Calculated properties

Crystal; Case; Theory; Wiberg bond index of the forming In–F bond
first transition state in the aqueous cleavage of the In-N bond of [In(OH)3-NH2]⁻ (a cluster model of InN in an alkali) by HF; "3 further explicit waters, etchant at 1 mol/L, a path on which the metal first binds the new group; at this point: In-F forms"; ωB97M-V/SMD//B3LYP-D4; 0.12